First-principles data

Ba2Mg17 (space group R-3m), neutral Mg vacancy (10-fold site), 38-atom cell, Ba-rich by MACE-MPA-0 (machine-learned potential) => energy of formation 0.73 eV
Mo12Ir2PtAl (space group Pmm2), neutral Ir-on-Mo antisite (next to 3 Ir, 10 Mo and 1 Pt), 32-atom cell, from the pure elements by r2SCAN+D3(BJ)-ATM+SOC (remark: doubtful: it includes the strain energy of another functional's geometry) => energy of formation -0.11 eV
Ba₄Br₂PdPt (space group P2/m, no. 10), neutral Ba vacancy (V_Ba) (next to 3 Br, 1 Pd and 2 Pt), 32-atom supercell, elemental reference states by PET-MAD-S 1.6 (machine-learned potential) => energy of formation 2.01 eV
SnTi₂ (space group I4/mmm, no. 139), neutral Ti-on-Sn antisite defect (Ti_Sn), 27-site supercell, μ_Sn at the Sn-rich limit by HSE (remark: doubtful: it includes the strain energy of another functional's geometry) => energy of formation 1.33 eV
Si₃Sn₂ (space group I4̄m2, no. 119), neutral Sn-on-Si antisite defect (Sn_Si) (site 2 of 3), 30-site supercell, μ_Si at the Si-rich limit by SOGGA11 (remark: doubtful: it includes the strain energy of another functional's geometry) => energy of formation -0.42 eV
CaN₄P₂ (space group Cc, no. 9), neutral N vacancy (V_N) (site 2 of 4), 28-atom supercell, elemental reference states by HSE (remark: doubtful: it includes the strain energy of another functional's geometry) => energy of formation 3.46 eV
Ag₂Au₉Pd (space group P4/mmm, no. 123), neutral Ag vacancy (V_Ag), 24-atom supercell, elemental reference states by r2SCAN+SOC (remark: doubtful: it includes the strain energy of another functional's geometry) => energy of formation 0.74 eV
CsI₆Rb₂Y (space group R3, no. 146), neutral Cs-on-Rb antisite defect (Cs_Rb) (site 2 of 2), 30-atom supercell, elemental reference states by SCAN+rVV10 (remark: doubtful: it includes the strain energy of another functional's geometry) => energy of formation -0.21 eV
AlCu₂Ti₃ (space group P4/mmm, no. 123), neutral Al vacancy (V_Al), 24-atom supercell, elemental reference states by HSE (remark: doubtful: it includes the strain energy of another functional's geometry) => energy of formation 3.67 eV
SrTiPt2Al (space group I-4m2), neutral Al vacancy, 25-atom cell, from the pure elements by HSE (remark: doubtful: it includes the strain energy of another functional's geometry) => energy of formation 2.41 eV
Al₄As₆GaIn (space group P3m1, no. 156), neutral Ga vacancy (V_Ga), 48-atom supercell, elemental reference states by SevenNet-l3i5 (machine-learned potential) => energy of formation 2.25 eV
Pd5AuCu2 (space group I4/mmm), neutral Au vacancy, 32-atom cell, from the pure elements by r²SCAN => energy of formation 1.44 eV
AuLa₂MnN (space group P4/mmm, no. 123), neutral N vacancy (V_N), 30-atom supercell, elemental reference states by r2SCAN+rVV10 => energy of formation 3.61 eV
Mg4SnSiO8 (space group C2/m), neutral O vacancy (next to 3 Mg and 1 Si), 28-atom cell, from the pure elements by r2SCAN+rVV10 (remark: doubtful: it includes the strain energy of another functional's geometry) => energy of formation 6.98 eV
N₇Nb₄Zr₃ (space group Cm, no. 8), neutral Zr vacancy (V_Zr) (site 1 of 3), 42-atom supercell, elemental reference states by GGA-PBEsol => energy of formation 2.77 eV
Cu₅Pt₅Y₂ (space group Pmmm, no. 47), neutral interstitial H atom (Hᵢ), 24-atom supercell, elemental reference states by HSE (remark: doubtful: it includes the strain energy of another functional's geometry) => energy of formation 0.35 eV